DFT results

Task: estimate the HSE result for ordered Cd₀.₅Zn₀.₅S in P4̄m2.
Answer: computed minimum direct band gap 2.54 eV and computed SOC-corrected band gap 2.52 eV

Task: estimate the HSE result for Ra₂MgTeO₆ in Fm3̄m.
Answer: computed minimum direct band gap 3.57 eV, computed SOC-corrected band gap 3.56 eV and computed lowest direct energy gap with spin–orbit effects 3.56 eV